Computed values

Formula & Space group & Method & Remark & Mixing enthalpy with respect to I$\bar{4}$2m AgZn$_{2}$AlSe$_{4}$ and I$\bar{4}$2m AgZn$_{2}$AlS$_{4}$ [meV/atom] \\
\hline
AgZn$_{2}$AlSeS$_{3}$ & #8 & HSE06 & doubtful: it includes the strain energy of another functional's geometry & 3.980 \\